DFT results

| Formula | Symmetry | experiment | Theory | Formation energy per atom [eV atom⁻¹] |
|---|---|---|---|---|
| beta-PtO2 | Pnnm | PtO2 (phase not stated): formation enthalpy -134 kJ/mol (298 K) | r2SCAN+rVV10 | -0.67 |